Calculated properties

CdNiTiTe4, 2D sheet / DFT (PBEsol) (remark: doubtful) / work function Φ 4.66 eV
hexagonal WZrSe4 (space group P-6m2) / optB88-vdW (remark: doubtful) / DOS within ~0.2 eV of E_F 0.181 states/eV per atom
trigonal WMoSe2Te2 (space group P3m1), (0001) in-plane biaxial strain of +2%, no out-of-plane cell relaxation / HSE06@PBE (remark: doubtful: the step to a band edge, which was taken from another method's bands, may not hold here) / calculated E_g^dir 1.522 eV
trigonal ordered In0.125Ga0.875Te (space group P3m1), in the InGa7Se8 lattice / PBE+D3(BJ) / average nearest-neighbour interatomic distance 2.506 angstrom / mean distance between the tellurium site and the 3 closest atoms 2.606 angstrom
TiSi4C5 (space group R3m), -2% biaxial strain in the (0001) plane / DFT (PBEsol) / cell volume per atom 10.5 A^3/atom
monoclinic TaNbVN3 (space group Pm), biaxially strained by +2.4% in the (100) plane / r2SCAN meta-GGA / cell length a 4.929 angstrom / lattice constant b 2.963 angstrom / c-axis length 8.636 angstrom / theoretical density 9.658 g/cm^3 / average nearest-neighbour interatomic distance 2.173 angstrom / shortest Nb–X distance (X in the first shell) 2.164 angstrom
orthorhombic Dy2MnSi4 (space group Cmcm) / DFT (PBE) / formation enthalpy -0.46 eV/atom
Ba2LaTaO6 (space group C2/m), +1% biaxial strain in the (001) plane / HSE06@PBE / calculated energy gap 5.36 eV
monoclinic MnFe3Ni4 (space group P2/m) / LDA (VWN) / DOS within ~0.2 eV of E_F 1.036 states/eV per atom / spin polarization near the Fermi level 21.58 % / largest local magnetic moment (spin contribution) 2.426 Bohr magnetons
monoclinic TaPtSe4 (space group P2/m) / r²SCAN+D3(BJ) / mean distance between the selenium site and the 3 closest atoms 2.566 angstrom
monoclinic NaP2BiSe6 (space group P21), biaxially strained by +1% in the (001) plane / HSE06@PBE / calculated energy gap 2.45 eV
hexagonal Sc2AgTiN4 (space group P-6m2), biaxially strained by -0.5% in the (0001) plane / revPBE / cell volume per atom 13.4 A^3/atom
orthorhombic ordered Sn0.5Si0.5O2 (space group Cmmm), uniaxial strain ε = -1% along [100] / MACE-MPA-0 (machine-learned potential) / strain energy 1.247 meV per atom / σ_uniaxial (tensile > 0) -3.909 GPa
hexagonal ordered Ge0.5Si0.5O2 (space group P63), biaxially strained by -1.5% in the (0001) plane / DFT (PBE) / strain along the (0001) plane normal 0.459 %
LiGaSe2 (space group Ima2) / DFT (PBEsol) / Hill shear modulus 15.38 GPa / E_Hill 40.83 GPa / Γ-point frequency of the computational cell's topmost phonon branch 473.0 1/cm / E − E(R3m ordering) -37.59 meV per atom / ν_H 0.328 / v_L (polycrystal) 3.761 km s⁻¹
cubic AgSn3 (space group Pm-3m), [001], [110] shear strain component = +1.5% / DFT (PBE) / average nearest-neighbour interatomic distance 3.285 angstrom / shortest Sn–X distance (X in the first shell) 3.285 angstrom / distance from tin to the furthest atom in its first coordination sphere 3.320 angstrom